Simulation summary

Compound; Symmetry; Functional; Theoretical E_gap [eV]
TaSi5Mo2Ru4; I4/mmm, no. 139; HISS; 0.00